Computed values

Task: estimate the HSE06 hybrid DFT result for $\mathrm{C_{P}}$–$\mathrm{P_{In}}$ in zinc-blende indium phosphide (charge 0, spin 1/2, about Cs symmetry, nucleus: P with 1 C at 1.79 Å and 2 P at 2.37 to 2.38 Å, part of the defect, 2.6 Å from the atom with the most spin) (remark: the isotropic part lacks core polarization).
Answer: weakest principal phosphorus-31 hyperfine coupling 2256 MHz, ³¹P A-tensor principal component of second-largest magnitude 2270 MHz and ³¹P HFC A$_{zz}$ (principal value of largest magnitude) 2389 MHz

Q: What does HSE06 hybrid DFT give for $\mathrm{Ti_{Hf}}$–$\mathrm{V_{O}}$ in HfO$_{2}$ (hafnium oxide) (#29) (charge -1, spin 1/2, on the O site with 4 Hf at a mean 2.18 Å, about C1 symmetry, nucleus: O with 1 Ti at 1.99 Å and 2 Hf at 2.06 to 2.10 Å, 1.99 Å from the atom with the most spin) (remark: the electron may be partly the host's own)?
A: The p-orbital spin population in the atom's PAW sphere is -0.011 electrons.

Task: estimate the r2SCAN+rVV10 on rescaled PBEsol geometries result for adsorbed atomic C on the (110) surface of NiAl (Pm-3m) (unreconstructed, with the step along [1-11], on the vicinal (5 4 -1) surface with terraces 10.5 Å wide, one C per 9.9 Å of step, with C at the step, bonded to 1 Ni of the step's foot, 1 Ni of the terrace, 1 Al of the terrace and 1 Al of the step's foot) (remark: not checked against measurements).
Answer: energy relative to the most stable terrace site 0.25 eV

Q: What does DD-PBE0 on HSE06 geometries give for $\mathrm{Al_{In}}$–$\mathrm{Mo_{In}}$ in cubic indium oxide (charge +2, spin 1/2, on the In site with 6 O at a mean 2.18 Å and the In site with 6 O at a mean 2.19 Å, about C1 symmetry, nucleus: In with 6 O at 2.11 to 2.28 Å, 3.38 Å from the atom with the most spin) (remark: the isotropic part lacks core polarization)?
A: The indium-115 isotropic HFC constant is 220 MHz and the anisotropic ¹¹⁵In hyperfine interaction constant b (A∥ = a + 2b) is 5.34 MHz.

Q: What does PBEsol on HSE06 geometries give for the $\mathrm{Cl_{O}}$ defect in C-type yttrium oxide (charge 0, spin 1/2, about C1 symmetry, nucleus: Y with 6 O at 2.27 to 2.34 Å, 3.62 Å from the atom with the most spin)?
A: The net spin within the atom's Voronoi cell is 0.110 electrons.

Task: estimate the binary-encounter-Bethe (BEB) theory on Hartree-Fock orbitals with an ωB97M-V threshold result for gaseous CBr2I (name: dibromoiodomethyl radical) (remark: this method missed its lab check).
Answer: total electron-impact ionization cross section at the peak 14.4 Å²

Q: What does r2SCAN+rVV10//rev-vdW-DF2 give for the reaction Al(hfac)(CH3)2* → Al(hfac)(CH3)* + CH3* on Rh(111) (hfac: hexafluoroacetylacetonate) (remark: the same calculation in rev-vdW-DF2 missed its lab check; a bond is so stretched that an adsorbate may be little more than its pieces; the slab's lower magnetic state isn't used)?
A: The barrier height from the adsorbed reactant to the transition state is 0.20 eV.

Q: What does RPBE on r2SCAN geometries give for vacancy-mediated silicon diffusion in V$_{2}$N (divanadium nitride) (#162) (on V's site, paired with a vacancy of V, rich limits set by the pure elements or spontaneous vacancies, ignoring other compounds) (remark: the same calculation in r2SCAN missed its lab check; diffusion in real samples may be far faster)?
A: The activation energy for diffusion including vacancy formation in the vanadium-rich limit is 4.47 eV and the activation energy for diffusion including vacancy formation in the nitrogen-rich limit is 3.20 eV.

Q: What does B3LYP-D4/C-PCM give for the aqueous cleavage of the Si-N bond of Si(NH2)(OH)2-NH2 (a cluster model of silicon nitride) by HF2⁻ with NH4⁺ (3 further explicit waters, etchant at 1 mol/L, its parts already together, associative path) (remark: this method missed its lab check; ωB97M-V's Si-N barriers are far below those from measured etch rates)?
A: The ΔG at 25 °C from the lower to the upper of the two points defining the ωB97M-V barrier is 17.8 kJ mol⁻¹.

Q: What does r2SCAN on HSE06 geometries give for $\mathrm{W_{In}}$–$\mathrm{V_{In}}$ in InGaZnO$_{4}$ (IGZO) (#10) (Ga and Zn ordered in rows, charge -1, spin 1/2, on the In site with 6 O at a mean 2.19 Å and the In site with 6 O at a mean 2.19 Å, about C1 symmetry, nucleus: In with 6 O at 2.15 to 2.25 Å, 3.35 Å from the atom with the most spin) (remark: sensitive to the k-mesh; the isotropic part lacks core polarization)?
A: The indium-115 isotropic HFC constant is 511 MHz and the anisotropic ¹¹⁵In hyperfine interaction constant b (A∥ = a + 2b) is 4.39 MHz.

Q: What does rev-vdW-DF2 give for an ordered monolayer of the carboxylic acid C19H38O2 (R-COOH → RCOO* + ½ H2, R = octadecyl) on Al(111) (clean surface) (remark: this kind of calculation missed its lab check)?
A: The packing density with the lowest energy per molecule among 3.63, 4.15 and 4.84 is 4.15 molecules/nm².

Q: What does r2SCAN with semicore states give for an O atom (bonded to 1 In, 1 Ga and 1 Zn at 1.86 to 2.08 Å) in amorphous InGaZnO_x (In/Ga/Zn molar ratio 1/3/2) (defect-free, quenched sample 6) (remark: such values missed their lab check; a learned potential made the glass)?
A: The C_Q(¹⁷O) is 6.60 MHz.

Q: What does ωB97M-V/SMD//B3LYP-D4 give for the third transition state in the aqueous cleavage of the Ge-O bond of Ge(OH)3-OSiH3 (a cluster model of SiGe's oxide) by acid hydrolysis with H3O⁺ (6 further explicit waters, etchant at 1 mol/L, associative path; at this point: Ge-O breaks and 2 H transfers)?
A: The Wiberg bond index of the Ge–O bond to the leaving group is 0.33, the central Ge atomic charge (IAO) is 1.75 e and the q$_{IAO}$(leaving O) is -0.84 e.

Task: estimate the HSE06+D3(BJ)//r2SCAN+rVV10 result for an isolated Pt adatom on single-layer MoSe$_{2}$ (unreacted with the surface) (remark: the same calculation in r2SCAN+rVV10 missed its lab check).
Answer: adatom binding energy E$_{b}$, free-atom reference (positive = bound) 2.95 eV

Q: What does r2SCAN meta-GGA give for $\mathrm{Se_{Si}}$–$\mathrm{Ni_{i}}$ in c-silicon (net spin 1 μB at charge +1 and 0 μB at charge 0) (remark: such values missed their lab check)?
A: The structural relaxation energy of the q = +1 state from the atomic positions of the q = 0 state is 0.04 eV, the S (q = +1, from the q = 0 geometry) is 2.2, the ħω_eff, charge state q = +1, along the +1/0 configuration coordinate is 17 meV, the structural relaxation energy of the q = 0 state from the atomic positions of the q = +1 state is 0.03 eV, the S (q = 0, from the q = +1 geometry) is 2.2 and the ħω_eff, charge state q = 0, along the +1/0 configuration coordinate is 14 meV.

Task: estimate the rev-vdW-DF2 result for the band of the bend of OH bonded to Si (mixed with the Si-O stretch of OH bonded to Si; motion of the slab's own bonds; the higher in wavenumber of 2 such; one mode per cell) at the reacting site before the step O-MoCl4* + BEt3 → O-MoEtCl3* + BEt2Cl (earlier: MoCl5 binds at O-H and loses Cl as HCl) on α-cristobalite SiO2(101) with 4.9 single silanols per nm² (1.6 nm² cell) (remark: not checked against measurements).
Answer: I$_{IR}$ per cell (E ⊥ surface) 4.2 km/mol

Task: estimate the rev-vdW-DF2 result for the surface dissociation step Al(CH$_{3}$)Cl* + * → Al(CH$_{3}$)* + Cl* on Al/Ru-terminated RuAl(110) (remark: this method missed its lab check).
Answer: barrier height from the adsorbed reactant to the transition state 0.08 eV

Q: What does HSE06 on r2SCAN geometries (VASP) give for C_Ga at the (111) CTB in GaP (gallium phosphide) (#216) (a rotation twin, charge +1, relative to its site in the bulk on the polar fault's lower-energy side) (remark: not checked against measurements; uncertain by about 0.005 eV from the potential step across the fault)?
A: The relative energy of the site in a hexagonally stacked layer 1.2 Å from the fault centre towards the anion-terminated face is 0.045 eV and the segregation energy in a cubic-stacked layer 2.0 Å from the fault centre towards the cation face is -0.033 eV.

Task: estimate the r2SCAN molecular dynamics result for the recoil ejection of GeCl from the surface of Si$_{0.5}$Ge$_{0.5}$(100)-2×1:H (one per dimer atom) after H→Cl exchange at 6.5 per nm² (kick along the outward normal to the group GeCl as a whole, which has 3 Ge-Si bonds to the surface and whose Ge lies 2.09 Å below the highest atom, 1.22 nm² cell at 0 K, one trajectory after a recoil of 7.902 eV).
Answer: sphere-integrated magnetic moment on the GeCl fragment after 163.43 fs 0.00 μ_B and sphere-integrated magnetic moment on the GeCl fragment after 211.13 fs 0.21 μ_B

Task: estimate the HSE06 on r2SCAN geometries result for an O atom (bonded to 2 In and 2 Zn; 3.54 Å from the defect) at an O vacancy (charge 0; the missing O was bonded to 1 In and 3 Zn; nearest metals Zn at 1.5 Å, Zn at 1.6 Å, Zn at 1.6 Å, In at 2.4 Å and Zn at 3.6 Å) in amorphous InGaZnO_x (In/Ga/Zn molar ratio 1/1/4) (remark: such values missed their lab check; a learned potential made the glass; the sign means little, as η is near 1).
Answer: C_Q(¹⁷O) 3.08 MHz

Q: What does r2SCAN+rVV10 give for a short-circuited Zr(0001)/Hf$_{0.5}$Zr$_{0.5}$O$_{2}$(001)/Zr(0001) capacitor with a polar Pca2_1 film (8 cation planes thick, ordered alloy, hcp Zr strained to fit the film, abrupt single-domain model, polarization counted from cubic fluorite, polarized from bottom to top, with one O moved from the film's outermost layer into the electrode at the bottom interface, one per 79 Å², neutral cell, planes counted from the interface that the polarization points away from) (remark: not checked against measurements; the electrode is strained by up to 6.6%; an electrode reconstructed)?
A: The out-of-plane polar offset Δz(cation–anion) at cation plane 2 is 0.32 Å, the out-of-plane polar offset Δz(cation–anion) at cation plane 3 is 0.32 Å, the out-of-plane polar offset Δz(cation–anion) at cation plane 4 is 0.32 Å, the out-of-plane polar offset Δz(cation–anion) at cation plane 5 is 0.32 Å, the out-of-plane polar offset Δz(cation–anion) at cation plane 6 is 0.32 Å and the out-of-plane polar offset Δz(cation–anion) at cation plane 7 is 0.33 Å.

Q: What does r2SCAN ΔSCF on HSE06 geometries give for a C atom (bonded to 3 C at 1.55 to 1.57 Å; 0.5 Å from the defect's centre; 6.6 Å into the 4H-SiC from the interface at the C face (000-1) of 4H-SiC) at a Si vacancy (charge +1; spin moment 1 μB; 6.4 Å into the 4H-SiC from the interface at the C face (000-1) of 4H-SiC) in a stack of SiO2 on the polar faces of 4H-SiC (remark: atoms' shifts narrowly missed their lab check; one small model of the interface; the mean of any spin-split line; atoms move off their sites)?
A: The C 1s binding energy shift with respect to the average in the interior of defect-free 4H-SiC is 2.56 eV.

Task: estimate the LAK ΔSCF on r2SCAN geometries result for an added Ti atom (bonded to 4 O at 1.77 to 1.89 Å; 2.6 Å into the amorphous SiO2 from the electrode's outer plane) at Ti on Si's site (2.6 Å into the amorphous SiO2 from the electrode's outer plane) in a stack of Ru(0001)/a-SiO$_{2}$/Ru(0001) stack with 1.1 extra O atoms per nm² (remark: atoms' shifts narrowly missed their lab check; one small model of the interface; a final state screened by an electron from the metal, up to 1 eV under the poorly screened one; the oxide's binding energies are probably too high).
Answer: Fermi-level-referenced Ti 2p3/2 binding energy (calibrated with one measured line) 456.23 eV

Task: estimate the G0W0@ωB97X-D3(BJ)//ωB97X-D3(BJ) result for gaseous GeEt2Cl2 (name: dichlorodiethylgermane).
Answer: vertical ionization energy from occupied level 13 (counted from the HOMO, degenerate levels as one) 17.2 eV